We ran DFT (PBEsol) on CuZnHgBSe$_4$ (No. 82) (-1% uniaxial strain along [100]) and found that its reciprocal of the direction-averaged inverse hole effective mass is 0.157 m₀, its strain-induced change in total energy is 0.377 meV per atom and its uniaxial normal stress (compression negative) is -0.566 GPa.
In the lab, PbS (halite, Fm-3m) shows a hole mass of 0.1 m_e (density-of-states). When PbS (R3m) is calculated with DFT (PBEsol), the reciprocal of the direction-averaged inverse hole effective mass is 0.604 m₀.
We ran r2SCAN meta-GGA on GdNbO$_4$ (gadolinium niobium oxide) (No. 15) (-1% uniaxial strain along [010]) and found that its reciprocal of the direction-averaged inverse hole effective mass is 1.670 m₀, its largest single-site spin moment (m$_{max}$) is 6.934 Bohr magnetons, its strain-induced change in total energy is 0.739 meV per atom and its uniaxial normal stress (compression negative) is -1.877 GPa.
When C$_{32}$H$_{22}$O$_2$ (No. 14) is calculated with rVV10 (remark: doubtful: the cell isn't fully relaxed), the reciprocal of the direction-averaged inverse hole effective mass is 0.786 m₀.
We ran r2SCAN meta-GGA on CoGaO$_3$ (cobalt gallium oxide) (No. 194) and found that its reciprocal of the direction-averaged inverse hole effective mass is 6.908 m₀ and its median optical transition energy is 4.549 eV.
We ran rVV10 on C26H10F2N4S2 (P-1) (at 4 GPa) (remark: doubtful: the cell isn't fully relaxed) and found that its reciprocal of the direction-averaged inverse hole effective mass is 1.209 m₀.
When monoclinic Ag$_2$CO$_3$ (+0.75% uniaxial strain along [100]) is calculated with r2SCAN meta-GGA (remark: doubtful), the reciprocal of the direction-averaged inverse hole effective mass is 1.142 m₀.
When ordered Ge$_{0.75}$Sn$_{0.25}$Se$_{0.5}$Te$_{0.5}$ (No. 99) is calculated with MS0, the reciprocal of the direction-averaged inverse hole effective mass is 0.060 m₀.
We ran DFT (PBEsol) on ordered ZnS$_{0.25}$Se$_{0.5}$Te$_{0.25}$ (No. 160) and found that its reciprocal of the direction-averaged inverse hole effective mass is 0.225 m₀.
When CrSiO₃ (#51) is calculated with SOGGA (remark: not the ground state; doubtful), the reciprocal of the direction-averaged inverse hole effective mass is 2.495 m₀.
We ran DFT (PBEsol) on ScSeTe (No. 2) (remark: doubtful: the gap is so narrow that the bands may be inverted) and found that its reciprocal of the direction-averaged inverse hole effective mass is 0.194 m₀.
When pyrochlore Lu$_2$Pt$_2$O$_7$ (-1.2% biaxial strain in the (111) plane) is calculated with mBJ, the reciprocal of the direction-averaged inverse hole effective mass is 1.785 m₀.
Measurements on unstrained SnSe (orthorhombic, Pnma) find a hole mass of 0.15 m_e (density-of-states). We ran vdW-DF-C09 on SnSe (tin selenide) (No. 11) (-3% uniaxial strain along [100], other dimensions held) (remark: doubtful: the gap is so narrow that the bands may be inverted) and found that its reciprocal of the direction-averaged inverse hole effective mass is 0.100 m₀.
We ran DFT (PBEsol) on AlPO$_2$Se$_2$ (No. 1) and found that its reciprocal of the direction-averaged inverse hole effective mass is 1.048 m₀, its modulus of rigidity (Hill average) is 17.06 GPa, its polycrystalline Young's modulus (Hill) is 41.20 GPa, its ν$_{VRH}$ is 0.208 and its longitudinal sound speed in the polycrystalline material is 3.753 km s⁻¹.
We ran vdW-DF-cx on MgPbZnSe3 (P63mc) (at 6 GPa) and found that its reciprocal of the direction-averaged inverse hole effective mass is 0.529 m₀.
We ran DFT (PBEsol) on Ba$_2$LaTaO$_6$ (barium lanthanum tantalum oxide) (No. 148) (+1.5% uniaxial strain along [1-100]) (remark: doubtful) and found that its reciprocal of the direction-averaged inverse hole effective mass is 1.445 m₀.
We ran r2SCAN meta-GGA on NaCuSe (sodium copper selenide) (No. 194) and found that its reciprocal of the direction-averaged inverse hole effective mass is 0.181 m₀.
When AgBC$_4$N$_4$ (No. 215) (at 1.5 GPa) is calculated with HSE06 hybrid DFT (remark: doubtful), the reciprocal of the direction-averaged inverse hole effective mass is 4.473 m₀.
We ran DFT (PBEsol) on RbCrTeO6 (P312) (at 5 GPa) (remark: doubtful: the gap is so narrow that the bands may be inverted) and found that its reciprocal of the direction-averaged inverse hole effective mass is 2.151 m₀.
When KBiSSe (No. 160) (R3m order with 50% unlike pairs) is calculated with DFT (PBEsol), the reciprocal of the direction-averaged inverse hole effective mass is 1.456 m₀ and the energy relative to the R3m ordering with 33% unlike pairs is 0.993 meV per atom.
We ran GFN1-xTB (tight binding) on Cu2MgCl4 (Aem2) (at 2 GPa) (remark: doubtful) and found that its reciprocal of the direction-averaged inverse hole effective mass is 5.245 m₀.
We ran AM05 on CaBi$_2$HfO$_6$ (calcium bismuth hafnium oxide) (No. 187) (remark: doubtful) and found that its reciprocal of the direction-averaged inverse hole effective mass is 1.305 m₀.
When UCd2O5 (C2/c) is calculated with TASK, the reciprocal of the direction-averaged inverse hole effective mass is 2.212 m₀.
We ran DFT-LDA on In$_2$AlAs$_3$ (indium aluminum arsenide) (No. 44) and found that its reciprocal of the direction-averaged inverse hole effective mass is 0.069 m₀.
We ran r²SCAN+D3(BJ) on Hf2PtSe6 (R-3) and found that its reciprocal of the direction-averaged inverse hole effective mass is 0.353 m₀.
We ran r2SCAN meta-GGA on Ba$_2$AuP (barium gold phosphide) (No. 160) (remark: doubtful) and found that its reciprocal of the direction-averaged inverse hole effective mass is 4.653 m₀.
When GaSiO$_3$ (No. 162) (+1.5% shear strain between [1-100] and [0001]) is calculated with DFT (PBEsol), the reciprocal of the direction-averaged inverse hole effective mass is 0.575 m₀, the strain-induced change in total energy is 0.337 meV per atom and the shearing stress (τ) is 0.621 GPa.
When CF$_5$NS$_2$ (No. 2) is calculated with r²SCAN+D3(BJ) (remark: doubtful: two programs disagree under rev-vdW-DF2), the reciprocal of the direction-averaged inverse hole effective mass is 5.006 m₀.
We ran DFT (PBEsol) on Mg$_5$ZnSe$_3$Te$_3$ (No. 156) and found that its reciprocal of the direction-averaged inverse hole effective mass is 0.369 m₀.
When B$_5$PAs$_3$Sb (No. 160) (+1% biaxial strain in the (0001) plane, other dimensions held) is calculated with GFN1-xTB (tight binding), the reciprocal of the direction-averaged inverse hole effective mass is 0.190 m₀.
When SrO (strontium oxide) (No. 221) (at 15 GPa) is calculated with HSE06 hybrid DFT (remark: doubtful), the reciprocal of the direction-averaged inverse hole effective mass is 0.779 m₀.
Measurements on unstrained Bi2Te3 (R-3m) find a hole mass of 0.21 m_e (300 K). We ran r²SCAN+D3(BJ) on Bi2Te3 (P-3m1) (+1% biaxial strain in the (0001) plane) and found that its reciprocal of the direction-averaged inverse hole effective mass is 0.308 m₀, its strain-induced change in total energy is 1.457 meV per atom and its direction-averaged in-plane stress σ$_{ip}$ (positive for tension) is 0.664 GPa.